crystal; system; functional; remark; result
S at the Σ27(115)[1-10] STGB in fcc Cu; substituting on the most compressed Cu site, one solute atom per 1.00 nm²; DFT (r2SCAN); this method missed its lab check; solute segregation energy, referenced to a substitutional site in bulk Cu (negative values favour segregation) -0.07 eV
Sn solute at the CSL-matched Cu(111)‖Ru(0001) interface; one solute atom per 0.72 nm², matched at 13:12 surface cells, rotated by 16.1°, Ru strained by -2.7% and -2.7%; RPBE; "not checked against measurements; an idealized interface, with no sites tried inside the Ru"; impurity segregation energy from substitutional solution in bulk copper, energetically most favourable site (negative if bound) -0.47 eV
Ni at the coincidence interface of Cu(111) with N-terminated WC-type TaN(0001); substituting on the most compressed Cu site, one solute atom per 0.66 nm², matched at 4:3 surface cells, rotated by 30°, TaN strained by -0.6% and -0.6%; DFT (r2SCAN); "not checked against measurements; an idealized interface, with no sites tried inside the TaN"; solute segregation energy, referenced to a substitutional site in bulk Cu (negative values favour segregation) -0.05 eV
Pd at the coincidence interface between Cu(111) and bcc Ta(110); one solute atom per 0.78 nm², matched at 14:10 surface cells, rotated by 10.2°, Ta strained by 3.1% and -2.7%; DFT (r2SCAN); "not checked against measurements; an idealized interface, with no sites tried inside the Ta"; impurity segregation energy from substitutional solution in bulk copper, energetically most favourable site (negative if bound) -0.42 eV